{"formula": "IrSi", "sg": "Pnma", "case": "Ti migration by the vacancy mechanism, on Ir's site, paired with a vacancy of Ir, axes b < a < c, rich limits set by the pure elements or spontaneous vacancies, ignoring other compounds", "xc": "r²SCAN", "remark": "this method missed its lab check; an upper bound; diffusion in real samples may be far faster", "diffusion activation energy at the equilibrium vacancy concentration under Ir-rich conditions [eV]": 4.86, "diffusion activation energy at the equilibrium vacancy concentration under Si-rich conditions [eV]": 3.40}
{"formula": "added strontium atom in sp²-hybridized amorphous BN", "case": "charge q = +2, EF − E_VBM = Eg/2, mean of the per-cell minimum-energy sites", "xc": "PBEsol on r2SCAN geometries", "remark": "not checked against measurements; the glass is a bond-switching model; the glass settled further in some cells", "formation energy in the Sr-rich limit (bulk Sr reference) [eV]": -2.59, "incorporation energy relative to an isolated Sr atom [eV]": -4.40}